We ran r2SCAN+rVV10 on the (100) surface of non-polar orthorhombic (Pbcn) HfO2 (with water at a chemical potential of -1.0 eV from a free molecule's energy at 0 K, lowest termination found) (remark: this method missed its lab check) and found that its surface energy is 1.05 J/m².

We ran r2SCAN+rVV10 on the (101) surface of rutile (P42/mnm) TiO2 (with water at a chemical potential of -1.0 eV from a free molecule's energy at 0 K, lowest termination found) (remark: this method missed its lab check) and found that its surface energy is 1.01 J/m².

We ran r2SCAN+rVV10 on the (100) surface of ferroelectric orthorhombic ZrO2 (Pca2_1) (polar axis c, with water at a chemical potential of -1.0 eV from a free molecule's energy at 0 K, lowest termination found) (remark: this method missed its lab check) and found that its surface energy is 1.14 J/m².

We ran r2SCAN+rVV10 on the (001) surface of non-polar orthorhombic (Pbcn) Hf0.5Zr0.5O2 (with water at a chemical potential of -1.0 eV from a free molecule's energy at 0 K, lowest termination found) (remark: this method missed its lab check) and found that its surface energy is 0.93 J/m².

We ran r2SCAN+rVV10 on the (110) surface of rock salt (Fm-3m) AlN (bare, lowest termination found) (remark: not checked against measurements) and found that its surface energy is 3.82 J/m².

We ran r2SCAN+rVV10 on the (100) surface of α-PbO2-type (Pbcn) SnO2 (bare, lowest termination found) (remark: not checked against measurements) and found that its surface energy is 2.15 J/m².